First-principles data

monoclinic HfO2(001) on amorphous SiO2, Hf atom (bonded to 2 H at 1.92 to 2.00 Å and 6 O at 2.09 to 2.57 Å; bonded to the added H; 1.3 Å into the monoclinic HfO2 from the interface) at an O vacancy with added 2 H (charge -2; 1.2 Å into the monoclinic HfO2 from the interface) in a stack / HSE06 ΔSCF (remark: atoms' shifts narrowly missed their lab check; one small model of the interface; the frozen core made Hf's shifts 21% too large in test molecules) / core-level Hf 4f binding-energy shift (relative to the same atom without the defect) -2.71 eV
baddeleyite-type HfO2, complex of an O interstitial and Sn on the Hf site, charge 0, on the O site with 3 Hf at 2.04 to 2.14 Å, atom: Hf with 8 O at 2.07 to 2.28 Å, 2.2 Å from the defect / r2SCAN ΔSCF (remark: such values missed their lab check, which had only other elements; the frozen core may make Hf's shifts 10 to 20% too large) / core-level Hf 4f binding-energy shift (relative to the perfect crystal) 0.21 eV / initial-state part of the Hf 4f shift (relative to the perfect crystal) 0.25 eV / final-state (screening) part of the Hf 4f shift (relative to the perfect crystal) -0.04 eV